Simulation summary

- Mo$_4$W$_4$Ta (I4/mmm, tetragonal): r2SCAN meta-GGA shear modulus 136 GPa, Young's modulus 353 GPa, Poisson ratio 0.29, density 15 g/cm³, hydrostatic bulk modulus 286 GPa, universal anisotropy index 0.12
- GdAuSi (P63/mmc): r2SCAN meta-GGA site moments (Gd) 7.12 μB, site moments (Si) -0.05 μB
- BaIn2As2 (P21/m): HSE06 hybrid DFT calculated least direct gap 0.60 eV, calculated band gap with spin-orbit coupling 0.59 eV
- CoNaIO$_6$ (P312, trigonal): r2SCAN meta-GGA quadrupole coupling size (Co) 152 MHz, highest NQR line (Co) 32.5 MHz, field gradient Vzz (I) 5.80 ×10²¹ V/m², field gradient's asymmetry (I) 0.45, quadrupole coupling size (I) 96.4 MHz, highest NQR line (I) 27.9 MHz
- K2ZrAs2 (Ibam): r²SCAN + SOC valence spin splitting 0.00 meV, valence spin splitting coefficient α 0.00 eV Å, conduction spin splitting 0.00 meV, conduction spin splitting coefficient α 0.00 eV Å
- Sn$_2$AuFr (Cmcm, orthorhombic): r2SCAN meta-GGA permittivity at 633 nm (ε1) 7.1, permittivity at 633 nm (ε2) 16
- Ba2InSn6 (P-3m1): r2SCAN meta-GGA field gradient Vzz (Ba) -2.86 ×10²¹ V/m², field gradient's asymmetry (Ba) 0.00, quadrupole coupling size (Ba) 16.3 MHz, highest NQR line (Ba) 8.16 MHz, field gradient Vzz (In) -3.99 ×10²¹ V/m², field gradient's asymmetry (In) 0.00
- YSbO$_4$ (P2$_1$/c, monoclinic): r2SCAN meta-GGA mean Bader charge (Y) 2.29 e, mean Bader charge (Sb) 3.10 e, mean Bader charge (O) -1.35 e